Calculated properties

rutile GeO2 [P42/mnm], Ir on Ge's site, charge 0, spin 1/2, about D2h symmetry, nucleus: Ge with 6 O at 1.86 to 1.92 Å, 2.92 Å from the atom with the most spin, mean of 2 alike by HSE → quadrupole coupling eQVzz/h of ⁷³Ge -23.3 MHz, field-gradient asymmetry η 0.79, net spin on the atom (in its Voronoi cell) -0.001 electrons, net s spin on the atom (in its PAW sphere) -0.001 electrons, net p spin on the atom (in its PAW sphere) -0.001 electrons